{"compound": "ottemannite tin sesquisulfide", "system": "vacancy on the S sublattice (V_S), Wyckoff site 4c, atomic coordinates 0.28, 0.25, 0.71", "method": "r2SCAN+rVV10 with HSE06 band edges", "remark": "further charges may be stable", "transition level above valence band (+2/0) [eV]": 0.32, "transition level below conduction band (+2/0) [eV]": 0.92}
{"compound": "ordered Mg0.75Zn0.25Te", "space_group": "P-43m", "system": "(110) slab, top layer MgZnTe2, then Mg2Te2, from the bulk band edges", "method": "HSE", "ionization energy [eV]": 6.27}
{"compound": "GdH3 (gadolinium trihydride)", "space_group": "P63/mmc", "system": "(10-11) slab, top layer Gd, then 2 H", "method": "r²SCAN", "surface energy [J/m2]": 0.98}
{"compound": "xenotime-type scandium arsenate", "system": "Cl-on-O substitution (Cl_O)", "method": "HSE", "transition level above valence band (+1/-1) [eV]": 3.54, "transition level below conduction band (+1/-1) [eV]": 2.46}
{"compound": "SrMg2N2", "space_group": "P-3m1", "system": "(10-10) slab, top layer a half-occupied layer of Sr, then MgN", "method": "r²SCAN", "surface energy [J/m2]": 1.25}
{"compound": "BaLaCuS3", "space_group": "Pnma", "system": "(101) slab, top layer Ba, then S, S and S", "method": "r²SCAN", "surface energy [J/m2]": 0.62}
{"compound": "SrSb2F12", "space_group": "P-1", "method": "r2SCAN+rVV10", "energy of formation [eV/atom]": -2.91}
{"compound": "Ca3Zn3Te2O12", "space_group": "Ia-3d", "system": "Ca and Zn on each other's sites, charge: 0", "method": "r²SCAN", "energy to exchange two nearby atoms [eV]": 2.88}
{"compound": "CaCu4P2", "space_group": "P42/mnm", "system": "(100) slab, top layer a half-occupied layer of Ca, then Cu", "method": "r²SCAN", "surface energy [J/m2]": 1.24}
{"compound": "LiCeP4O12 (lithium cerium tetraphosphate)", "space_group": "C2/c", "system": "(001) slab, top layer O (out of PO2), then O, PO (out of PO2) and PO", "method": "r2SCAN+U", "surface energy [J/m2]": 0.79}
{"compound": "Ba8PtAu2", "space_group": "C2/m", "system": "(110) slab, top layer Ba, then Ba and Au", "method": "r²SCAN", "tensile surface stress averaged over directions [N/m]": -0.3}
{"compound": "Sr6YAl(BO3)6", "space_group": "R-3", "system": "neutral vacancy on the B sublattice (V_B), under boron-rich conditions", "method": "r²SCAN", "unrelaxed formation energy [eV]": 10.75, "change of net moment [μB]": 1}
{"compound": "C8H6Br2CdN4", "space_group": "Cmcm", "system": "(001) surface, ending in Br over CdC8N4H6, from the bulk band edges", "method": "r2SCAN+rVV10", "electron affinity [eV]": 5.37}
{"compound": "Ba3Sr4O7", "space_group": "Immm", "system": "vacancy on the O sublattice (V_O), crystallographic position 4j, x/a = 0.5, y/b = 0, z/c = 0.07", "method": "r2SCAN with HSE06 band edges", "remark": "further charges may be stable", "emission width at 300 K (hole capture at charge +1) [eV]": 0.48}
{"compound": "CaBe13", "space_group": "Fm-3c", "system": "(100) slab, top layer a half-occupied layer of Ca, then 2 Be", "method": "r²SCAN", "surface energy [J/m2]": 1.98}
{"compound": "(Co0.25Cu0.75)2MnSn", "space_group": "Fm-3m", "system": "disordered solid solution", "method": "r²SCAN", "mean sizes of spin moments in atomic spheres (Co) [μB]": 1.54, "mean sizes of spin moments in atomic spheres (Mn) [μB]": 3.86}